DFT (r2SCAN) run on triclinic ScHf₆TaGe₁₆ (P1) finished: shear modulus of elasticity = 74 GPa, Young modulus = 184 GPa
DFT (r2SCAN) run on trigonal Pt₈Al (P-31m) finished: shear modulus of elasticity = 66 GPa, Young modulus = 183 GPa
DFT (r2SCAN) run on rhombohedral Ti₂V₂Au₆N₃ (R-3m) finished: shear modulus of elasticity = 55 GPa, Young modulus = 149 GPa
r2SCAN+rVV10 run on orthorhombic Ge₃I₄Br₂ (Fdd2) finished: shear modulus of elasticity = 8 GPa, Young modulus = 20 GPa
r2SCAN+D3 run on hexagonal Ag₃F (P6₃/mcm) finished: shear modulus of elasticity = 30 GPa, Young modulus = 82 GPa
DFT (r2SCAN) run on PtCu3Be4 (Im-3m) finished: shear modulus of elasticity = 70 GPa, Young modulus = 184 GPa
DFT (r2SCAN) run on tetragonal TiGaGe (P4/nmm) finished: shear modulus of elasticity = 64 GPa, Young modulus = 159 GPa
DFT (r2SCAN) run on Ag2GaTe3 (Imm2) finished: shear modulus of elasticity = 9 GPa, Young modulus = 26 GPa
r2SCAN+U run on monoclinic TiO₂ (C2/m) finished: shear modulus of elasticity = 65 GPa, Young modulus = 174 GPa; vs experiment: TiO2 (rutile, P42/mnm): shear modulus = 115 GPa (isotropic average); TiO2 (tetragonal): Young's modulus = 283 GPa
DFT (r2SCAN) run on tetragonal LuScPd (I4₁/amd) finished: shear modulus of elasticity = 35 GPa, Young modulus = 93 GPa
r2SCAN+rVV10 run on CaAg2Sn2Cl8 (Pnn2) finished: shear modulus of elasticity = 6 GPa, Young modulus = 15 GPa
DFT (r2SCAN) run on orthorhombic Ac₄Ni₃Ir (Pmm2) finished: shear modulus of elasticity = 17 GPa, Young modulus = 47 GPa
r2SCAN+U run on cubic LaMn₃Ti₄O₁₂ (Im-3) finished: shear modulus of elasticity = 103 GPa, Young modulus = 265 GPa
r2SCAN+rVV10 run on monoclinic HgIn₂(P₂S₆)₂ (P2) finished: shear modulus of elasticity = 16 GPa, Young modulus = 39 GPa
r2SCAN+rVV10 run on Li6Bi7Te14 (R-3) finished: shear modulus of elasticity = 18 GPa, Young modulus = 45 GPa
DFT (r2SCAN) run on tetragonal Bi₂Si₄O₁₁ (P4₂/m) finished: shear modulus of elasticity = 19 GPa, Young modulus = 48 GPa
r2SCAN+U run on Rb3MoO5 (I4/mcm) finished: shear modulus of elasticity = 14 GPa, Young modulus = 35 GPa
DFT (r2SCAN) run on rhombohedral Co₄Si₃P (R3) finished: shear modulus of elasticity = 107 GPa, Young modulus = 278 GPa
DFT (r2SCAN) run on orthorhombic NiAl₃ (Cmcm) finished: shear modulus of elasticity = 53 GPa, Young modulus = 138 GPa; vs experiment: NiAl3 (Pnma): Young's modulus = 138 GPa (single crystal, whisker, along its axis, median)
DFT-PBEsol run on hexagonal Zr₅Pb₃O (P6₃/mcm) finished: shear modulus of elasticity = 58 GPa, Young modulus = 150 GPa
DFT (r2SCAN) run on tetragonal TiWC (P4/nmm) finished: shear modulus of elasticity = 140 GPa, Young modulus = 355 GPa
DFT (r2SCAN) run on rhombohedral ScHfCuAl₃ (R-3m) finished: shear modulus of elasticity = 85 GPa, Young modulus = 205 GPa
DFT (r2SCAN) run on cubic Rb₂NaGdH₆ (Fm-3m) finished: shear modulus of elasticity = 14 GPa, Young modulus = 34 GPa
DFT (r2SCAN) run on Ba8Hf3Sb4O24 (Pm-3m) finished: shear modulus of elasticity = 91 GPa, Young modulus = 224 GPa
DFT (r2SCAN) run on orthorhombic Mo₂TcGe₃Si₃ (Pnma) finished: shear modulus of elasticity = 121 GPa, Young modulus = 299 GPa
r2SCAN+rVV10 run on orthorhombic Zn₅S₃F₄ (C222₁) finished: shear modulus of elasticity = 32 GPa, Young modulus = 86 GPa
DFT (r2SCAN) run on Ca2HfTiO6 (R-3) finished: shear modulus of elasticity = 63 GPa, Young modulus = 164 GPa
DFT (r2SCAN) run on tetragonal BaLaLuRuSiO₃ (P4/nmm) finished: shear modulus of elasticity = 62 GPa, Young modulus = 159 GPa
DFT (r2SCAN) run on Cr23C6-type Fe₂₃B₆ finished: shear modulus of elasticity = 91 GPa, Young modulus = 235 GPa
r2SCAN+U run on cubic Sr₄MnTi₃O₁₂ (Im-3m) finished: shear modulus of elasticity = 124 GPa, Young modulus = 306 GPa
DFT-PBEsol run on rhombohedral Li₂MgNi₂ (R-3m) finished: shear modulus of elasticity = 24 GPa, Young modulus = 65 GPa
r2SCAN+rVV10 run on hexagonal RbIr₄In₆ (P-6m2) finished: shear modulus of elasticity = 36 GPa, Young modulus = 98 GPa